DFT results

- tetragonal HfY4Zn5 [P4/mmm, tetragonal]: r2SCAN (remark: metallic, and in good metals electrons carry most of the heat) K/G 1.81, longitudinal sound velocity vL 4.40 km/s, transverse sound velocity 2.48 km/s, average sound velocity 2.76 km/s, characteristic Debye temperature Θ 295 K, minimal lattice thermal conductivity (k_min) 0.67 W/(m·K)
- KUWO6 [Imma]: r2SCAN+U minimum tungsten–oxygen bond distance d_min 1.91 angstrom, minimum uranium–oxygen bond distance d_min 2.12 angstrom, minimum potassium–oxygen bond distance d_min 2.92 angstrom
- monoclinic C10H22Cl4Cu2N2 [P2_1/c, monoclinic]: r2SCAN+rVV10 average volume per atom 9.5 Å³/atom
- tetragonal Fe2GaRu [P4/mmm, tetragonal]: r2SCAN mean Fe Bader volume 11.4 Å3, mean Ru Bader volume 16.7 Å3, mean Ga Bader volume 12.5 Å3